Compound	Space group	Case	Functional	Result
orthorhombic lanthanum yttrium oxide	No. 62	element: La	r²SCAN, harmonic	lowest zone-center optical phonon frequency from r2SCAN (imaginary modes shown as negative) 64 cm^-1; highest q = 0 phonon frequency from the analytic part of the r2SCAN dynamical matrix 608 cm^-1; DFT (r2SCAN) frequency of the lowest-lying period-doubling lattice mode (imaginary taken as negative) -15 cm^-1; r2SCAN most negative phonon frequency (0 if no imaginary modes) -15 cm^-1; ω_max (r2SCAN) 612 cm^-1
FeSi-type ruthenium monosilicide	-	-	r²SCAN, harmonic	lowest zone-center optical phonon frequency from r2SCAN (imaginary modes shown as negative) 166 cm^-1; highest q = 0 phonon frequency from the analytic part of the r2SCAN dynamical matrix 446 cm^-1; DFT (r2SCAN) frequency of the lowest-lying period-doubling lattice mode (imaginary taken as negative) 119 cm^-1; ω_max (r2SCAN) 480 cm^-1; mode-averaged phonon frequency ω_avg from the r2SCAN meta-GGA 271 cm^-1; ratio of upper to lower edge energy of the lowest-energy phonon gap with the r2SCAN meta-GGA (taken as 1 if gapless) 1.04
ScHfN2	No. 166	-	r²SCAN, harmonic	lowest zone-center optical phonon frequency from r2SCAN (imaginary modes shown as negative) 183 cm^-1; highest q = 0 phonon frequency from the analytic part of the r2SCAN dynamical matrix 593 cm^-1; DFT (r2SCAN) frequency of the lowest-lying period-doubling lattice mode (imaginary taken as negative) 91 cm^-1; r2SCAN most negative phonon frequency (0 if no imaginary modes) 0 cm^-1; ω_max (r2SCAN) 593 cm^-1; mode-averaged phonon frequency ω_avg from the r2SCAN meta-GGA 356 cm^-1
Hf2ZnN	No. 63	element: Zn	r²SCAN, harmonic	lowest zone-center optical phonon frequency from r2SCAN (imaginary modes shown as negative) 80 cm^-1; highest q = 0 phonon frequency from the analytic part of the r2SCAN dynamical matrix 562 cm^-1; DFT (r2SCAN) frequency of the lowest-lying period-doubling lattice mode (imaginary taken as negative) 11 cm^-1; r2SCAN most negative phonon frequency (0 if no imaginary modes) 0 cm^-1; ω_max (r2SCAN) 619 cm^-1; mode-averaged phonon frequency ω_avg from the r2SCAN meta-GGA 231 cm^-1
SnGe2Si	No. 115	-	r²SCAN, harmonic	lowest zone-center optical phonon frequency from r2SCAN (imaginary modes shown as negative) 78 cm^-1; highest q = 0 phonon frequency from the analytic part of the r2SCAN dynamical matrix 379 cm^-1; DFT (r2SCAN) frequency of the lowest-lying period-doubling lattice mode (imaginary taken as negative) 50 cm^-1; r2SCAN most negative phonon frequency (0 if no imaginary modes) 0 cm^-1; ω_max (r2SCAN) 381 cm^-1; mode-averaged phonon frequency ω_avg from the r2SCAN meta-GGA 202 cm^-1
Ca4Te3S	No. 123	element: S	r²SCAN+rVV10, harmonic	lowest zone-center optical phonon frequency from r2SCAN (imaginary modes shown as negative) 49 cm^-1; highest q = 0 phonon frequency from the analytic part of the r2SCAN dynamical matrix 266 cm^-1; DFT (r2SCAN) frequency of the lowest-lying period-doubling lattice mode (imaginary taken as negative) 30 cm^-1; r2SCAN most negative phonon frequency (0 if no imaginary modes) 0 cm^-1; ω_max (r2SCAN) 305 cm^-1; mode-averaged phonon frequency ω_avg from the r2SCAN meta-GGA 138 cm^-1
Nd3S4	No. 220	-	r²SCAN, harmonic	lowest zone-center optical phonon frequency from r2SCAN (imaginary modes shown as negative) 32 cm^-1; highest q = 0 phonon frequency from the analytic part of the r2SCAN dynamical matrix 286 cm^-1; DFT (r2SCAN) frequency of the lowest-lying period-doubling lattice mode (imaginary taken as negative) 31 cm^-1; ω_max (r2SCAN) 287 cm^-1
antiperovskite Sr3BiN	-	-	r²SCAN, harmonic	lowest zone-center optical phonon frequency from r2SCAN (imaginary modes shown as negative) 72 cm^-1; highest q = 0 phonon frequency from the analytic part of the r2SCAN dynamical matrix 236 cm^-1; DFT (r2SCAN) frequency of the lowest-lying period-doubling lattice mode (imaginary taken as negative) 37 cm^-1; r2SCAN most negative phonon frequency (0 if no imaginary modes) 0 cm^-1; ω_max (r2SCAN) 407 cm^-1; mode-averaged phonon frequency ω_avg from the r2SCAN meta-GGA 142 cm^-1